{"formula": "spinel Mg2SiO4", "case": "magnesium-site scandium (ScMg), 1 of 8 replaced", "observed": "undoped Mg2SiO4 (forsterite, Pnma): optical gap 7.5 eV (single crystal, onset of absorption, possibly excitonic, band gap may be higher, optical transmission)", "xc": "r2SCAN+rVV10", "calculated largest eigenvalue gap in the neighborhood of the Fermi level [eV]": 4.409, "calculated occupied-unoccupied gap [eV]": 0.554}
{"formula": "BeZn2Te3", "case": "film, in (100) orientation,, t_film ≈ 8 Å, surface ∥ parent {110}_cubic", "xc": "DFT (LDA)", "IP [eV]": 5.43}
{"formula": "AuIn2", "sg": "P31m", "case": "gold-site silver (AgAu) (site 1 of 2), 1 of 9 replaced", "xc": "hybrid DFT (HSE06)", "average DOS within approximately ±0.4 eV of the Fermi level [states/eV per atom]": 0.343}
{"formula": "V3Cr3Ge2", "sg": "R32", "case": "(10-10) face, t_film = 3.8 Å", "xc": "DFT (PBEsol)", "surface energy σ [J/m^2]": 2.65}